Calculations on an O atom (bonded to 2 In and 2 Zn; 2.96 Å from the defect) at an O vacancy (charge +2; the missing O was bonded to 2 In, 1 Ga and 1 Zn; nearest metals In at 2.3 Å, Zn at 2.4 Å, In at 2.4 Å, Ga at 2.7 Å and Zn at 3.2 Å) in InGaZnO4 quenched into the amorphous state at 3 K ps⁻¹ with r2SCAN (remark: such values missed their lab check; a learned potential made the glass) yield a ¹⁷O C_Q of -2.74 MHz and an electric field gradient asymmetry parameter of 0.54.